First-principles data

At the r²SCAN with a full core hole level, an O atom (of a hydroxyl; neighbours Zn at 2.04 Å (which has 4 O), Zn at 2.09 Å (5 O), In at 2.15 Å (6 O); H at 0.987 Å; 0.99 Å from the defect) at interstitial H (charge +1; as a hydroxyl; nearest metals Zn at 2.4 Å, Zn at 2.5 Å, Zn at 2.6 Å, In at 2.7 Å and Zn at 2.9 Å) in InGaZnO4 in the amorphous phase (broadening width 1 eV, energies corrected to reproduce the experimental peak in ZnO) (remark: not checked against measurements; a learned potential made the glass; includes a lasting rearrangement of the glass) shows an oxygen K-edge photoabsorption cross section at peak 1 of 2 of 1.46 Mb and an O K-edge XAS intensity at the top of peak 2 of 2 (as a cross section) of 1.05 Mb.